Computed values

## VOCl, two-dimensional structure
GGA-PBEsol results
net magnetic moment: 0.67 μB/atom

## Co4AlSi4 (cobalt aluminum silicide) [P4/mmm, no. 123]
GGA-PBE results
net magnetic moment: 0.03 μB/atom

## Hf2VN3 (hafnium vanadium nitride) [Immm, no. 71], spins ferromagnetic
GGA-PBEsol results
net magnetic moment: 0.20 μB/atom

## Gd2Co3Sn5 intermetallic [Ibam, no. 72]
PBE+U results
net magnetic moment: 1.37 μB/atom

## RuFeGa2 intermetallic [P4/mmm, no. 123], at 6 GPa
GGA-PBE results
remark: doubtful
net magnetic moment: 0.26 μB/atom

## WMo2ReSe8 (tungsten molybdenum rhenium selenide) [P-6m2, no. 187], +1% biaxial strain in the (0001) plane
PBE+D3(BJ) results
net magnetic moment: 0.04 μB/atom

## Na4Mn3FeO8 (sodium manganese iron oxide) [P2/m, no. 10]
r²SCAN results
net magnetic moment: 0.06 μB/atom

## infinite-layer CoCaO2 [P4/mmm, no. 123], +1% uniaxial strain along [100]
PW91 results
net magnetic moment: 0.47 μB/atom

## CaY2CrO6 (calcium yttrium chromium oxide) [R-3, no. 148], -3% biaxial strain in the (0001) plane, other dimensions held
GGA-PBEsol results
net magnetic moment: 0.20 μB/atom

## MnNi3Al2 intermetallic [P4/mmm, no. 123], -2.25% uniaxial strain along [100]
GGA-PBEsol results
net magnetic moment: 0.70 μB/atom

## CrFeBr4 (chromium iron bromide) [Cm, no. 8]
vdW-DF2 results
net magnetic moment: 1.32 μB/atom

## HfCoNiSi2 (hafnium cobalt nickel silicide) [I-4m2, no. 119]
GGA-PBE results
net magnetic moment: 0.17 μB/atom

## MnVO3 [R-3]
r²SCAN results
net magnetic moment: 0.80 μB/atom

## cubic FeF3 [Pm-3m, no. 221], +0.8% biaxial strain in the (001) plane
LDA results
net magnetic moment: 1.23 μB/atom

## KMgCrF6 (potassium magnesium chromium fluoride) [Imma, no. 74]
r²SCAN results
net magnetic moment: 0.33 μB/atom

## Cr3RuAs4 (chromium ruthenium arsenide) [P2/m, no. 10]
r²SCAN results
net magnetic moment: 1.04 μB/atom

## CoMnF2Cl2 [Cmmm, no. 65]
GGA-PBEsol results
net magnetic moment: 0.33 μB/atom

## Bi2RuFeO6 (bismuth ruthenium iron oxide) [R3, no. 146], -0.5% biaxial strain in the (0001) plane
GGA-PBEsol results
net magnetic moment: 0.39 μB/atom

## ReWS2Se2 [P3m1, no. 156]
PBE+D3(BJ) results
net magnetic moment: 0.03 μB/atom

## Pb2FeNbO6 [P4/mmm], on the lattice of Ba2FeNbO6
GGA-PBEsol results
net magnetic moment: 0.40 μB/atom

## YFeO3 [P63/mmc], spins ferromagnetic
r²SCAN results
net magnetic moment: 1.00 μB/atom

## Co3Pt2Ni3 intermetallic [P-4m2, no. 115], +1.6% biaxial strain in the (001) plane
LDA results
net magnetic moment: 0.93 μB/atom

## HfTiV2O8 (hafnium titanium vanadium oxide) [Cmm2, no. 35], +2.4% uniaxial strain along [100], other dimensions held
GGA-PBE results
net magnetic moment: 0.17 μB/atom

## Mn2Cs3O2F7 [C2/c, no. 15]
r²SCAN results
net magnetic moment: 0.43 μB/atom

## FeKBO3 [P212121, no. 19]
r²SCAN results
net magnetic moment: 0.00 μB/atom

## LaFeO3 (lanthanum iron oxide) [R-3c, no. 167]
GGA-PBEsol results
net magnetic moment: 0.58 μB/atom
experiment: LaFeO3 (orthorhombic perovskite, Pnma): saturation moment per atom 0.0088 μB (single crystal, in a saturating field, weak ferromagnetic moment of canted antiferromagnet)

## NiO (nickel oxide) [R-3m, no. 166], +3% biaxial strain in the (0001) plane, other dimensions held
AM05+U results
net magnetic moment: 0.00 μB/atom

## Fe4N (iron nitride) [Pm-3m, no. 221], -0.5% uniaxial strain along [001]
rSCAN results
net magnetic moment: 2.16 μB/atom
experiment: unstrained Fe4N (Pm-3m): saturation moment per atom 1.78 μB (0 K, absolute saturation)

## MnS [Cmc21], +1.5% uniaxial strain along [100]
r²SCAN results
net magnetic moment: 0.00 μB/atom

## BaFe2HfO6 [R3], -3.6% biaxial strain in the (0001) plane
GGA-PBEsol results
net magnetic moment: 0.00 μB/atom

## MnFeCo6 intermetallic [P4/mmm, no. 123]
LDA results
net magnetic moment: 0.66 μB/atom

## CuCr2S4 [C2/m]
GGA-PBE results
remark: not the ground state
net magnetic moment: 0.35 μB/atom
experiment: CuCr2S4 (spinel, Fd-3m): saturation moment per atom 0.71 μB (approximate value)